DFT results

formula, symmetry, case, functional, energy of formation [eV/atom]
HOs8P8Ti8, #6, nonmagnetic calculation, r2SCAN meta-GGA, -0.87
Ca2GaGeN, #11, -, r2SCAN meta-GGA, -0.85
C2MoU, #62, -, r2SCAN meta-GGA, -0.38
LiDy4Se5, I4/m, -, r2SCAN meta-GGA, -2.02
PdTe5, #164, -, r2SCAN meta-GGA, -0.10
Zn5Zr3, #123, -, r2SCAN+rVV10, -0.23
AgAl4GaS8, #111, -, HSE06 hybrid DFT, -1.03
HgH10C6O2, #14, -, r2SCAN+rVV10, -0.26